Formula  Space group  Case  observed  Theory  Remark  Result
hexagonal Ta2MoN3  P-62m, No. 189  -  -  r²SCAN-L  -  density of states within about 0.2 eV of the Fermi energy 0.662 states/eV per atom
orthorhombic ZrTaC2  Pmmn, No. 59  (010) slab, 4.6 Å thin film  -  hybrid DFT (HSE06)  -  vacuum work function 3.00 eV
Sr2Pd3InSn4  P-4m2  neutral Pd vacancy (8-fold site), 30-atom cell, from the pure elements  -  DFT (PBEsol)  -  E_f 1.30 eV
monoclinic SrZrAs2O8  C2/m, No. 12  substitutional Ge impurity at the As site (Ge_As), 1 in every 6 substituted  -  hybrid DFT (HSE06)  -  theoretical widest DOS gap near the Fermi level E_F 3.200 eV; theoretical energy separation between the highest filled and lowest empty states 2.510 eV; total magnetic moment per cell 1 μB; maximum atom-resolved spin moment 0.789 μB
monoclinic SnGeSb3O10  C2, No. 5  -  -  OFR2  doubtful: it includes the strain energy of another functional's geometry  energy relative to the composition-weighted average of Sn2Sb3O10 and Ge2Sb3O10 in their C2/m forms -0.609 meV/atom
monoclinic InGa3P3As  Pm, No. 6  -  -  MS2  -  effective mass of electrons 0.11 m0
cubic Y3InO  Pm-3m, No. 221  substitutional Sn impurity at the In site (Sn_In), 1 in every 8 substituted  -  WC  -  density of states within about 0.4 eV of the Fermi energy 0.667 states/eV per atom
Na3BrI2  I4/mmm  (110) surface, 15.7 Å film  -  r²SCAN-L  -  ionization energy 6.12 eV
rhombohedral InAlTe2  R3m, No. 160  (11-20) slab, 8.1 Å thin film  -  DFT (r2SCAN)  -  ionization energy 5.13 eV
tetragonal ScTiPd2  P4/mmm, No. 123  (110) slab, 8.9 Å thin film  -  DFT (r2SCAN)  -  mean NN distance 2.648 Å; distance between the top and bottom atomic planes of the slab 6.915 Å; separation of the closest pair of atoms 2.545 Å
triclinic ZnGaAlSe3Te  P1, No. 1  neutral antisite Zn on the Ga sublattice (Zn_Ga), 35-site supercell, all Δμ = 0 relative to the elemental phases  -  DFT (r2SCAN)  -  E_f 0.90 eV
monoclinic InAl3P3As  Cm, No. 8  neutral As monovacancy (V_As), 48-site supercell, all Δμ = 0 relative to the elemental phases  -  DFT (PBEsol)  -  E_f 4.09 eV
monoclinic Pb7Se6Te  C2/m, No. 12  (001) slab, 9.6 Å thin film  -  hybrid DFT (HSE06)  -  ionization energy 4.76 eV
γ-CuI  -  (110) slab, 8.4 Å thin film  CuI (F-43m): ionisation energy = 6 eV (photoemission threshold)  DFT (PBEsol)  -  ionization energy 4.64 eV
tetragonal RuPb2  P4_2/mnm, No. 136  -  -  DFT (r2SCAN)  -  incompressibility 87 GPa
monoclinic Ta4Se7S  Cm, No. 8  -  -  HSE06+D3(BJ)  -  theoretical bandgap 0.00 eV